Calculated properties

HfO2 (Pca21), La on Hf's site, charge 0, spin 1/2, about C1 symmetry, nucleus: Hf with 7 O at 2.02 to 2.25 Å, 2.1 Å from the atom with the most spin, mean of 2 alike
functional: DD-PBE0 on HSE06 geometries
remark: a lower, rearranged state exists; the electron may be partly the host's own
net spin within the atom's Voronoi cell: -0.011 electrons